Calculated properties

We ran PET-OMAD-S (machine-learned potential) on NbMo2Ir in Ama2 and found that its lowest optical phonon at the zone centre (negative if imaginary) is 91.89 cm⁻¹.
When BaIrGe in P4/nmm (+3% biaxial strain in the (001) plane, other dimensions held) is calculated with r²SCAN, the lowest optical phonon at the zone centre (negative if imaginary) is 62.96 cm⁻¹.
We ran r²SCAN on CuAl2-type Ta2Ni (+1.5% biaxial strain in the (001) plane) and found that its lowest optical phonon at the zone centre (negative if imaginary) is 74.44 cm⁻¹.
We ran r²SCAN on BaIn2Ga2 in I4/mmm, no. 139 (+2.4% biaxial strain in the (110) plane) and found that its lowest optical phonon at the zone centre (negative if imaginary) is 43.95 cm⁻¹.
When wurtzite-stannite Cu2CdSiS4 (at 2.5 GPa) is calculated with GGA-PBEsol, the lowest optical phonon at the zone centre (negative if imaginary) is 45.97 cm⁻¹.
When RbZnAuS2 in Cmme, no. 67 is calculated with r²SCAN, the lowest optical phonon at the zone centre (negative if imaginary) is 39.42 cm⁻¹.
When BaRaCaSeO6 in F-43m, no. 216 (on the lattice of BaRaCaTeO6) is calculated with GGA-PBEsol, the lowest optical phonon at the zone centre (negative if imaginary) is 88.62 cm⁻¹, the mean electronic relative permittivity is 4.269, the long-wavelength refractive index (mean over directions) is 2.066 and the birefringence (extraordinary less ordinary index) is 0.000.
When WPdNi4 in F-43m, no. 216 is calculated with HSE, the lowest optical phonon at the zone centre (negative if imaginary) is 88.75 cm⁻¹.
When Cs3SO4Cl in P-43m, no. 215 is calculated with SevenNet-0 (machine-learned potential), the lowest optical phonon at the zone centre (negative if imaginary) is 14.58 cm⁻¹.
When L21 TaCo2Ga is calculated with r²SCAN, the lowest optical phonon at the zone centre (negative if imaginary) is 187.3 cm⁻¹.
When HfW5Ga2 in P-4m2 is calculated with PET-OMat-S (machine-learned potential), the lowest optical phonon at the zone centre (negative if imaginary) is 82.48 cm⁻¹.
We ran Tersoff (force field) on Ge3Si2 in R-3m and found that its lowest optical phonon at the zone centre (negative if imaginary) is 69.44 cm⁻¹.
When KCoSe2 in R3m, no. 160 is calculated with GGA-PBEsol, the lowest optical phonon at the zone centre (negative if imaginary) is 101.5 cm⁻¹.
We ran r²SCAN on GaAl3N2P2 in P3m1, no. 156 (+1.5% biaxial strain in the (0001) plane) and found that its lowest optical phonon at the zone centre (negative if imaginary) is 87.12 cm⁻¹.
We ran r²SCAN on MoFeCoPb in F-43m, no. 216 and found that its lowest optical phonon at the zone centre (negative if imaginary) is 112.0 cm⁻¹.
When RbCsMgBrCl3 in I4mm, no. 107 (+1% biaxial strain in the (001) plane) is calculated with PBEsol+D3(BJ)+SOC, the lowest optical phonon at the zone centre (negative if imaginary) is 48.03 cm⁻¹.